Computed values

Ru2Ni2GeSi (P-6m2, No. 187) by DFT-LDA => density of states within about 0.2 eV of the Fermi level 0.797 states/eV per atom
Ni2In-type Co2Ge, at a pressure of 4.5 GPa by r²SCAN => density of states within about 0.2 eV of the Fermi level 0.872 states/eV per atom
Si3CSn2 (P3m1, No. 156), at a pressure of 2 GPa by GGA-PBEsol => density of states within about 0.2 eV of the Fermi level 0.347 states/eV per atom
Ba2FeTaO6 (P4/mmm, No. 123), in the Ba2ScTaO6 lattice by GGA-PBEsol => density of states within about 0.2 eV of the Fermi level 0.244 states/eV per atom, spin polarisation near the Fermi level -50.44 %, largest spin moment on one atom 3.560 μB
B2 TiRu, -0.8% isotropic strain within the (001) plane by GGA-PBE => density of states within about 0.2 eV of the Fermi level 0.258 states/eV per atom, mean Fermi velocity 7.125 10⁵ m/s, energy relative to the unstrained cell 3.144 meV/atom, mean in-plane stress, positive in tension -3.790 GPa
TaRuP2 (Pmm2, No. 25), in the TaNbP2 lattice by GGA-PBE => density of states within about 0.2 eV of the Fermi level 0.672 states/eV per atom
MoSiC2 (R3m, No. 160), +2.4% isotropic strain within the (10-10) plane by GGA-PBEsol => density of states within about 0.2 eV of the Fermi level 0.419 states/eV per atom, mean Fermi velocity 2.924 10⁵ m/s
Hf2PbC (P63/mmc, No. 194) by GGA-PBE => density of states within about 0.2 eV of the Fermi level 0.382 states/eV per atom
Na2BaSnO4 (P-6m2) by PBE+D3(BJ) => density of states within about 0.2 eV of the Fermi level 0.098 states/eV per atom
PbZnSSe (P4/mmm, No. 123) by r²SCAN => density of states within about 0.2 eV of the Fermi level 0.185 states/eV per atom, mean Fermi velocity 7.216 10⁵ m/s
PdSn (Pnma), +0.5% biaxial strain in the (010) plane by GGA-PBEsol => density of states within about 0.2 eV of the Fermi level 0.239 states/eV per atom, energy relative to the unstrained cell 0.306 meV/atom, mean in-plane stress, positive in tension 0.381 GPa
Nb2TaRe (P2/m, No. 10) by r²SCAN => density of states within about 0.2 eV of the Fermi level 0.670 states/eV per atom, mean Fermi velocity 5.848 10⁵ m/s
Ni2GeSi (Pmn21, No. 31), -1% uniaxial strain parallel to [100] by r²SCAN => density of states within about 0.2 eV of the Fermi level 0.265 states/eV per atom
Hf3ZrC3O (Pmmm) by GGA-PBE => density of states within about 0.2 eV of the Fermi level 0.202 states/eV per atom
InGaSe2Te (R3m, No. 160) by PBE+D3(BJ) => density of states within about 0.2 eV of the Fermi level 0.262 states/eV per atom
KAlSn2O6 (P4/mmm, No. 123) by GGA-PBEsol (remark: doubtful) => density of states within about 0.2 eV of the Fermi level 0.046 states/eV per atom